Calculated properties

Within r2SCAN+D3(BJ), TiTa2Sb (P42/mmc) is found to have a volume of 17.8 Å³/atom.